r2SCAN run on Ho2ScRu2Si3 (C2/m) (remark: 4f moments left out) finished: net magnetic moment μ = 0.00 μ_B/atom
r2SCAN+U run on yttrium titanium oxide Y3TiO6 (Ia-3) finished: mass per unit volume = 4.90 g/cm³, energy above the convex hull of competing phases = 53 meV atom⁻¹
r2SCAN+rVV10 run on KW3Te3 (P63/m) finished: modulus of elasticity in shear = 24 GPa, Young's modulus = 59 GPa
HSE06 run on Ba3PtS2Se4Zr (Cc) finished: calculated energy band gap = 2.26 eV
r2SCAN+rVV10 run on HS2Ta (P63/mmc) finished: volume = 15.2 Å³ per atom
r2SCAN run on MnPd5Cd4 (P2/m) finished: volume = 16.5 Å³ per atom
HSE06 run on Br2ClFZn2 (Cmc21) finished: calculated energy band gap = 4.01 eV
r2SCAN run on Ta16Ru7 intermetallic (I4/mmm) finished: bulk modulus = 242 GPa